We ran HSE06 on r2SCAN geometries on an O atom (bonded to 1 In, 1 Ga and 1 Zn; 3.38 Å from the defect) at an O vacancy holding one H (charge +1; as H on metal; the missing O was bonded to 3 In and 1 Zn; nearest metals Zn at 1.9 Å, In at 2.1 Å, In at 2.5 Å, In at 2.6 Å and Zn at 3.5 Å) in a-InGaZnO (In:Ga:Zn = 2:1:1) (remark: such values missed their lab check; a learned potential made the glass) and found that its ¹⁷O quadrupole coupling constant (C_Q) is 5.72 MHz. We ran r2SCAN on a Zn atom (neighbours O at 1.94, 2.04 and 2.06 Å; nearest metal Ga at 2.88 Å; 1.97 Å from the defect) at an O vacancy (charge +1; the missing O was bonded to 1 In, 1 Ga and 2 Zn; nearest metals Ga at 1.9 Å, Zn at 2.0 Å, Zn at 2.3 Å, In at 2.5 Å and Zn at 3.0 Å) in non-crystalline InGaZnO4 formed by cooling at 3 kelvin per picosecond (remark: a learned potential made the glass; this form is never the stable one in HSE06) and found that its local s spin magnetization inside the PAW sphere is 0.031 electrons, its p component of the local spin magnetization in the PAW sphere is 0.033 electrons and its n_d↑ − n_d↓ in the atom's PAW sphere is 0.008 electrons. We ran scalar-relativistic r2SCAN on the rubidium–technetium neutral-atom pair in isolation (lowest electronic state located, positive if the negative end points away from Tc) (remark: the basis may hold a barely bound electron too tightly) and found that its dipole moment at R = 0.35 Å is -2.16 D. We ran LC-ωPBE-D3(BJ)/SMD//B3LYP-D4 on the aqueous-phase peracetic acid oxidation of the Si-Ge bond in a SiH(GeH3)2-GeH3 cluster representing SiGe (3 more waters included explicitly, 1 mol dm⁻³ etchant, oxidation proceeds stepwise) (remark: this method missed its lab check; the change with temperature is unreliable; ωB97M-V's barriers for Ge and SiGe are far above those from measured etch rates) and found that its log10 of the per-bond transition state theory rate in s⁻¹ at 80 °C in 1 M etchant is -9.7. We ran RPBE + defect scattering theory on Sb(Al) in RuAl [Pm-3m] (remark: not checked against measurements) and found that its specific residual resistivity (dilute limit) is 0.430 μΩ cm per at.%. We ran LDA on Fe-substituted m-phase Hf0.5Zr0.5O2 (P21/c) with a Fe cation fraction of 6.25% and a compensating O-vacancy fraction of 1.56% (cell and ions relaxed to zero stress, single Hf15Zr15Fe2O63 SQS cell) (remark: not checked against measurements) and found that its average high-frequency dielectric constant ε_∞ is 5.31. We ran HSE06 + transition-state theory with a kT/h prefactor on an O vacancy near the interface of Hf0.5Zr0.5O2/SiO2 on Si(001) (0.1 Å into the amorphous SiO2 from interface 2, the first interface of SiO2 with Hf0.5Zr0.5O2, total charge +2, reaction: H in the O vacancy + H on a nearby anion → the vacancy + H2) (remark: one path at one site in one model; more than one step, with one saddle converged; not checked against measurements) and found that its base-10 logarithm of the zero-point-corrected forward rate in s⁻¹ at 125 °C is 9.1, its base-10 logarithm of the zero-point-corrected forward rate in s⁻¹ at 400 °C is 10.9, its log10 k_r (s⁻¹, ZPE-corrected, T = 125 °C) is -2.6 and its log10 k_r (s⁻¹, ZPE-corrected, T = 400 °C) is 4.0. We ran r2SCAN+rVV10 on the 6-cation-layer α-Al2O3(11-20) slab (corundum, R-3c) in vacuum (indices for (a, b, c) = (4.8, 4.8, 13.0) Å, 5 H2O(ads) per 36 Å² on each side) (remark: not checked against measurements; some molecules are loosely bound and turn easily; sensitive to the arrangement of H) and found that its size of the vacuum-level shift from one face to the other is 0.00 eV and its ionisation potential shift relative to the clean slab (measured from the bulk valence band maximum, averaged over the two faces) is -1.51 eV. When the reaction O-H* + Hf(OtBu)4 → O-Hf(OtBu)3* + tBuOH (Hf(OtBu)4 = tetrakis(tert-butoxo)hafnium) at a full inhibitor layer of (dimethylamino)trimethylsilane (bound by SiMe3(NMe2) + H* → SiC3H9* + C2H7N; 2.8 per nm²) on amorphous SiO2 with 4.1 OH per nm² (1.45 nm² cell) is calculated with rev-vdW-DF2//r2SCAN+rVV10 (remark: not checked against measurements; from a constrained structure, not a true saddle; one patch of a glass that a learned potential made; the slab has a lower form), the transition-state energy relative to the separated reactants is 1.70 eV and the energy barrier with respect to the adsorbed state is 2.45 eV. We ran ωB97M-V//PBE0-D3(BJ) on gaseous WF3 and found that its ground-state spin multiplicity, M = 2S + 1 is 4. When an O atom (bonded to 3 Ga; 3.80 Å from the defect) at interstitial H (charge -1; as H on metal; nearest metals Ga at 1.7 Å, Ga at 1.8 Å, Ga at 2.3 Å, Ga at 2.8 Å and In at 3.3 Å) in amorphous indium gallium oxide with an atomic In:Ga ratio of 1:5 is calculated with r2SCAN (remark: not checked against measurements; a learned potential made the glass; usually not the lowest form at this charge; without the cell's charged background, about 0.2 eV higher per unit of positive charge; with the core hole its sign may differ), the initial-state contribution to the O 1s binding energy shift from the average over O atoms in the defect-free film is 0.47 eV and the initial-state chemical shift of the O 1s XPS binding energy from the same atom's defect-free value is -0.27 eV. We ran transition-state theory on optB88-vdW//r2SCAN+rVV10 on the reaction Ru(EtCp)(NC4H4) → C11H12NRu* + H* (by C-H scission; Ru(EtCp)(NC4H4) = (ethylcyclopentadienyl)(pyrrolyl)ruthenium) at a full inhibitor layer of acetic acid (bound by AcOH → C2H3O2* + ½ H2; 7.6 per nm²) on clean Ru(0001) surface (1.57 nm² supercell, gas pressure 10 Pa) (remark: not checked against measurements; an inhibitor lifts off the surface, over an unknown barrier; from a constrained structure, not a true saddle; includes a rearrangement of the surface; the inhibitors move aside, over an unknown barrier; with estimated vibrations) and found that its Arrhenius activation energy at 250 °C, relative to the adsorbed state is 5.76 eV, its log k (base 10, k in s⁻¹) for the surface reaction from the adsorbed state at 250 °C is -42.8 and its log10 of the reactive sticking probability at 250 °C is -55.1. We ran PBEsol on HSE06 geometries on a Si dangling bond (backed by two Si and one O) (charge 0; spin moment 1 μB; 0.6 Å into the Si from the Si/SiO2 interface at the channel's upper face; nearest its centre are Si at 0.0 Å, O at 1.6 Å and Si at 2.3 Å) in a stack of Al-doped HfO2/SiO2 on Si(001) (remark: atoms' shifts narrowly missed their lab check; one small model of the interface) and found that its defect-induced initial-state Si 2p core-level shift for one atom 0.0 Å from the defect center is 0.16 eV, its defect-induced initial-state O 1s core-level shift for one atom 1.6 Å from the defect center is 0.10 eV, its mean defect-induced chemical shift of the silicon 2p binding energy (initial state, 2 atoms at 2.3 Å from the defect centre) is 0.07 eV, its defect-induced initial-state Si 2p core-level shift for one atom 3.1 Å from the defect center is 0.03 eV, its mean defect-induced chemical shift of the silicon 2p binding energy (initial state, 2 atoms at 3.7 Å from the defect centre) is 0.01 eV and its mean defect-induced chemical shift of the silicon 2p binding energy (initial state, 3 atoms at 3.8 Å from the defect centre) is 0.00 eV. When the reaction Ti(CH3)2Cp2* → Ti(CH3)2(Cp)* + (Cp)* on Al-terminated Al3Ti(110) is calculated with RPBE//rev-vdW-DF2 (remark: this method puts whole depositions too far uphill), the ΔE_r (each adsorbed species calculated separately) is 0.11 eV. We ran rev-vdW-DF2 on the SiF2N(CH3)2* → N(CH3)2* + SiF2* step on the Ni-terminated (100) facet of δ-Ni2Si, indexed with b < a < c and found that its breaking N-Si bond distance at the TS is 2.64 angstrom, its imaginary frequency of the transition state (magnitude, rigid slab) is 234 cm⁻¹, its total net Bader charge of the adsorbed species in the TS geometry is -0.02 e and its ΔE_ZPE‡ for the forward reaction is -0.08 eV. When the gas-phase reaction Mg(OEt)2 → MgH(OEt) + MeCHO is calculated with PBE0-D3(BJ) (remark: not checked against measurements; the saddle lies below the separated products), the enthalpy of activation at 298 K (one step) is 129.4 kJ/mol and the molar entropy of activation for one step at 298 K and 1 bar is 0 J/(mol K).